DFT results

| crystal | space group | system | functional | result |
|---|---|---|---|---|
| Ba2SiSe4 | P21/m | - | PBEsol+D3(BJ) | theoretical widest gap in the density of states around E$_{F}$ 2.302 eV; theoretical energy gap between occupied and unoccupied states 2.302 eV |
| cubic CoHfInIr | F$\bar{4}$3m, No. 216 | - | r2SCAN | theoretical bandgap 0.00 eV |
| tetragonal Al$_{4}$CuPd$_{2}$ | P4/mmm, No. 123 | - | TM | density of states N(E) averaged over approximately E$_{F}$ ± 0.4 eV 0.306 states/eV per atom |
| orthorhombic Ga$_{2}$Mg$_{4}$Sr | Cmmm, No. 65 | - | r2SCAN | density of states N(E) averaged over approximately E$_{F}$ ± 0.4 eV 0.376 states/eV per atom |
| orthorhombic Cr$_{3}$V | Cmcm, No. 63 | (001) slab, slab thickness = 8.1 Å | r2SCAN | work function Φ 4.85 eV |
| tetragonal Hf$_{2}$Pd$_{9}$Sn | P4/mmm, No. 123 | neutral Hf vacancy (VHf), relative to the pure elements, supercell of 24 atoms | r2SCAN | defect formation enthalpy ΔH$_{f}$ 4.83 eV |
| FrMnF3 | Pm-3m | neutral F vacancy, 30-atom cell, from the pure elements | r2SCAN | defect formation enthalpy ΔH$_{f}$ 6.21 eV |
| hexagonal perovskite Ba$_{5}$O$_{15}$Ta$_{4}$ | - | Cu-for-Ta substitution (CuTa) (3-fold site), 1 out of 4 | r2SCAN | a-axis lattice constant 5.728 Å; c 11.85 Å; mean distance between the dopant and its 3 nearest neighbours 1.814 Å; relative change in volume per atom -2.427 % |